DFT results

Au5Cu3Sn8 (space group P-3m1), Bi substituting for Sn (site 4 of 4), 1 in 24 / r2SCAN meta-GGA / N(E) within ~0.4 eV of EF: 0.338 states/eV per atom
ZrAuGaSn (space group Pmmm, No. 47) / r²SCAN-L / N(E) within ~0.4 eV of EF: 0.443 states/eV per atom
WTlOBr4 (space group C2/m), neutral Br vacancy (site 2 of 2), 28-atom cell / HSE06 hybrid DFT / N(E) within ~0.4 eV of EF: 0.407 states/eV per atom
W2V2S7Se (space group P3m1, No. 156), neutral vanadium on the W site (site 2 of 2), cell size N_atoms = 36 / TM / N(E) within ~0.4 eV of EF: 0.302 states/eV per atom / spin polarization P close to the Fermi level: -14.77 % / total magnetic moment per cell: 5.165 μ_B / largest local spin magnetic moment μ_spin: 0.830 μ_B
Sc2IrCo (space group Fm-3m, No. 225), neutral Co on the Ir site, cell size N_atoms = 32 / AM05 / N(E) within ~0.4 eV of EF: 0.467 states/eV per atom / spin polarization P close to the Fermi level: 8.11 % / total magnetic moment per cell: 2.128 μ_B / largest local spin magnetic moment μ_spin: 0.442 μ_B
Y4SiAs2Se (space group I-4m2) / r²SCAN+SOC / N(E) within ~0.4 eV of EF: 0.162 states/eV per atom
CoNi2Cu5 (space group Pm, No. 6) / HSE06 hybrid DFT / N(E) within ~0.4 eV of EF: 0.260 states/eV per atom / spin polarization P close to the Fermi level: -18.22 % / largest local spin magnetic moment μ_spin: 2.186 μ_B
Ti3NbAl2N2 (space group P3m1, No. 156), Sn-for-Ti substitution (site 1 of 3), 1/12 substitution / HSE06 hybrid DFT / N(E) within ~0.4 eV of EF: 0.325 states/eV per atom
LaNiSb (space group P6_3/mmc, No. 194), Si-for-Sb substitution, 1/8 substitution / HSE06 hybrid DFT / N(E) within ~0.4 eV of EF: 0.249 states/eV per atom
Ti4AuAg (space group P4/mmm), neutral Ti-on-Au antisite, 24-atom cell / r2SCAN meta-GGA / N(E) within ~0.4 eV of EF: 0.795 states/eV per atom
Ti2PdSi2 (space group C2/m, No. 12), Sn-for-Si substitution (next to 3 Pd, 1 Si and 5 Ti), 1/12 substitution / r²SCAN+SOC / N(E) within ~0.4 eV of EF: 0.589 states/eV per atom
ScMo5 (space group Cmmm) / DFT (PBEsol) / N(E) within ~0.4 eV of EF: 0.634 states/eV per atom
rock-salt TiC (space group Fm-3m) / MS-PBEl / N(E) within ~0.4 eV of EF: 0.135 states/eV per atom
Pt9Sn2Bi (space group P4/mmm, No. 123), neutral Bi on the Pt site (site 4 of 4), cell size N_atoms = 24 / r2SCAN meta-GGA / N(E) within ~0.4 eV of EF: 0.510 states/eV per atom
Sr2MgPd3Ge4 (space group P-4m2, No. 115) / r2SCAN meta-GGA / N(E) within ~0.4 eV of EF: 0.455 states/eV per atom
W3B2 (space group P4/mbm) / r²SCAN+SOC / N(E) within ~0.4 eV of EF: 0.415 states/eV per atom